DFT results

## Mg2Ni2Ga (C2/c), (11-1) surface, no spin
r²SCAN results
work function: 3.93 eV

## MoCu₂O₄ (I4₁/amd)
HSE results
remark: relaxed again to a c axis 19% longer than its try's
highest vibration at Γ, without the longitudinal shift, in HSE06: 979 cm⁻¹
strength of the strongest infrared line in HSE06: 2303 km/mol per formula unit
strength per volume of all the infrared lines in HSE06: 27.19 km/mol per Å³
share of the strongest infrared line in the strength of all, in HSE06: 70 %
frequency of the strongest infrared line in HSE06: 914 cm⁻¹

## Cu2ZnSiTe4 (I-4)
r²SCAN results
static dielectric constant: 12.5

## Rh₃Cr (P6̄m2)
r2SCAN, with independent particles results
film's extinction coefficient k at 193 nm: 2.35
film's refractive index n at 193 nm: 0.82
thickness for an optical density of 3 at 193 nm: 48 nm